## Mg2MnPN4 [Fmm2]
r²SCAN results
heat of formation: -0.86 eV per atom

## AgAu4SbSn2 [Pmm2]
SG4 results
heat of formation: -0.01 eV per atom

## Sr2NbO4 [I4/mmm]
HSE06 results
heat of formation: -2.82 eV per atom

## VSn2Pt2S10 [P-3m1]
r²SCAN+D3(BJ) results
heat of formation: -0.61 eV per atom

## Ba2SrAu [Pmmn]
PET-OMat-S (machine-learned potential) results
heat of formation: -0.37 eV per atom

## LuIrFeB2 [I-4m2]
r²SCAN results
heat of formation: -0.52 eV per atom

## ordered Hf0.5Zr0.5CoB3 [C2/m]
PBEsol results
heat of formation: -0.73 eV per atom

## CaSc2FeO6 [R-3]
r²SCAN results
heat of formation: -2.89 eV per atom

## CH8N4O4Se [P-1]
rVV10 results
heat of formation: -0.46 eV per atom

## YTaN2O [P4mm]
SevenNet-l3i5+D3(BJ) (machine-learned potential) results
heat of formation: -1.89 eV per atom

## Ti6Ge2Si [P-62m]
WC results
heat of formation: -0.71 eV per atom

## RuCu5 [P4/mmm]
PET-OMAD-S (machine-learned potential) results
heat of formation: 0.12 eV per atom

## Hg6S2SeTe3 [P3m1]
LDA results
remark: doubtful: it includes the strain energy of another functional's geometry
heat of formation: -0.16 eV per atom

## LuNbCo4 [F-43m]
r²SCAN results
heat of formation: 0.01 eV per atom

## AlGeTe3 [P-31m]
r²SCAN+rVV10 results
heat of formation: -0.29 eV per atom

## Ta3CoNi2Si3 [P3m1]
PBEsol results
heat of formation: -0.24 eV per atom

## Ag2ZnAsSeS3 [Cc]
WC results
remark: doubtful: it includes the strain energy of another functional's geometry
heat of formation: -0.15 eV per atom

## LiAgB2S4 [I-4]
r²SCAN results
heat of formation: -0.64 eV per atom

## NiCo2Ga3 [P4/mmm]
r²SCAN results
heat of formation: -0.25 eV per atom

## ScBiSe3 [P21/m]
SevenNet-l3i5 (machine-learned potential) results
heat of formation: -1.04 eV per atom

## NaLa2TlS4 [P2/m]
HSE06 results
heat of formation: -1.83 eV per atom

## CaAgTeF [P4/nmm]
r²SCAN results
heat of formation: -2.08 eV per atom

## MgY2Pd3 [P4/mmm]
HSE06 results
heat of formation: -0.96 eV per atom

## Ca3Zn2As4 [C2/m]
LDA results
heat of formation: -0.92 eV per atom